r²SCAN run on FeRh₃ [I4/mmm, #139] finished: volume per atom = 13.5 Å^3/atom
HSE run on GaSeCl [Pnnm, #58] finished: calculated Eg^dir = 3.51 eV
r²SCAN+rVV10 run on BiB₃SeS₅ [P2₁/c, #14] finished: volume per atom = 22.6 Å^3/atom
r²SCAN run on InOBr [Pmmn] finished: magnetic moment = 0.00 Bohr magnetons per atom
r²SCAN run on TlSbO₃ [R-3, #148] finished: electron effective mass = 1.19 m₀
r²SCAN+rVV10 run on Na7InS3 [P-3m1] finished: magnetic moment = 0.00 Bohr magnetons per atom
an optimally tuned hybrid run on KH [Fm-3m, #225] finished: calculated Eg = 6.46 eV
r²SCAN, averaged at 300 K run on Li₄FeSb₂ [Pma2, #28] finished: average hole effective mass = 0.47 m₀